Simulation summary

Q: What does DFT (PBEsol) give for MgCu2S2 in #164 (remark: without LO-TO splitting)?
A: The highest zone-center phonon frequency is 314 cm-1.

Q: What does DFT (PBEsol) give for ordered Sc0.75Al0.25N in #221 (P = 2 GPa) (remark: without LO-TO splitting)?
A: The highest zone-center phonon frequency is 566 cm-1.

Task: estimate the r2SCAN+D3(BJ) result for CsK3H4 in I4/mmm (+2.4% biaxial strain in the (001) plane) (remark: without LO-TO splitting).
Answer: highest zone-center phonon frequency 736 cm-1

Q: What does DFT (PBEsol) give for CoAlF5 in Immm (remark: without LO-TO splitting)?
A: The highest zone-center phonon frequency is 736 cm-1.